Computed values

Ti₂ZrN₄ in Cmcm by r2SCAN meta-GGA → wavelength (dip in reflectance) 740 nm, reflectance (dip in reflectance) 32 %
ScRu2B3 in Cmcm by r2SCAN meta-GGA → wavelength (dip in reflectance) 680 nm, reflectance (dip in reflectance) 49 %